Computed values

C5RuSe5 in C2/c, at 2 GPa by M08-SO → calculated Eg (direct) 3.823 eV
MgMoO4 in C2/c, monoclinic by rVV10 (remark: doubtful) → mh* (harmonic average over directions) 1.450 m₀